Calculations on a (010)-oriented surface of InAl$_2$P$_3$ [Cc] (5.9 Å thick) with HISS yield a computed smallest direct gap of 1.563 eV. Calculations on silver tantalate [P4/mbm] with DFT (LDA) yield a computed smallest direct gap of 1.720 eV. Calculations on CdHgS2 [I-42d] with DFT-HSE06 yield a computed smallest direct gap of 1.210 eV. Calculations on a (110)-oriented surface of Ga$_3$PAs$_2$ [C222$_1$] (15.9 Å thick) with HISS+SOC yield a computed smallest direct gap of 1.882 eV.